First-principles data

With transition-state theory on optB88-vdW//r2SCAN+rVV10 (no better than guessing on published processes), we obtain for the initial uptake of bis(ethylcyclopentadienyl)ruthenium after the inhibitor butylphosphonic acid (100 Pa; a layer with a one-molecule gap in each cell wherever it stays) on bare Ru(0001) versus AlN(0001), with NH2 on three in four of the top Al atoms and NH3 on the rest (precursor at 10 Pa) (remark: r2SCAN+rVV10 missed its lab check on sticking probabilities; first steps on ideal surfaces, not a film's selectivity; this approach missed its lab check on selectivity; uptake on AlN may be too low; uptake on Ru(0001) is rough) a lg of the substrate-to-substrate uptake rate ratio, Ru(0001) divided by AlN, T = 150 °C of 14.3 and a lg of the substrate-to-substrate uptake rate ratio, Ru(0001) divided by AlN, T = 250 °C of 11.3.